First-principles data

Task: estimate the r2SCAN result for a neutral titanium-on-silicon antisite in tetragonal TiSiC2 in P-4m2, tetragonal (calculated in a cell of 32 atoms).
Answer: theoretical widest gap in the density of states around EF 0.784 eV and theoretical E_LUMO − E_HOMO 0.784 eV